We ran transition-state theory on HSE06-D3(BJ)//r2SCAN+rVV10 on the reaction PH2* → PH* + H* (decomposition of an adsorbed fragment; the group's H moves to a surface Si atom that is three or more bonds from its site, and its P atom bonds to a surface Si atom that is bonded to its site) at neighbouring atoms of two dimers in one row (Si-PH2 and Si-H) on otherwise unpassivated Si(001)-(2×1) (surface supercell of 2.36 nm²) (remark: r2SCAN+rVV10 missed its lab check on barriers; a state with two lone dangling bonds may have a lower, spin-polarized form; the reference surface isn't in its lowest form) and found that its log10 of the rate constant in s⁻¹ at 400 °C is 6.5, its log10 of the rate constant in s⁻¹ at 600 °C is 7.8, its log10 of the rate constant in s⁻¹ at 800 °C is 8.6 and its log10 of the rate constant in s⁻¹ at 1000 °C is 9.1.
We ran transition-state theory on r2SCAN+rVV10 on the etch step (*O)2SiF2 + HF(g) + HF(g) → (*O)SiF3 + *OH + HF(g) (HF breaking the Si-O back bond, with a second HF as the proton's relay; once the site has reacted with 1 HF) on amorphous SiO2 with 4.1 OH per nm² (at a site where one Si atom starts bonded to F at 1.57, F at 1.57, O at 1.61, O at 1.61 Å, 1.45 nm² cell) (remark: this method missed its lab check on barriers; one patch of a glass that a learned potential made; one site of one small amorphous model; the surface is metastable, as it has a lower form) and found that its log10(k/s⁻¹) from the adsorbed state at 25 °C is -8.1, its log10(k/s⁻¹) from the adsorbed state at 250 °C is 0.3 and its log10(k/s⁻¹) from the adsorbed state at 600 °C is 4.8.
When the reaction PH3(g) → PH2* + H* (dissociative adsorption) at the two atoms of one dimer (bare Si and bare Si) on clean Si(001)-(2×1) with one Ge atom in the nearest equivalent top-layer site not bonded to the reaction site (surface supercell of 2.36 nm²) is calculated with transition-state theory on HSE06-D3(BJ)//r2SCAN+rVV10 (remark: r2SCAN+rVV10 missed its lab check on barriers; the adsorbed state is at another site), the log10(k/s⁻¹) from the adsorbed state at 400 °C is 6.6, the log10(k/s⁻¹) from the adsorbed state at 600 °C is 7.9, the log10(k/s⁻¹) from the adsorbed state at 800 °C is 8.8 and the log10(k/s⁻¹) from the adsorbed state at 1000 °C is 9.4.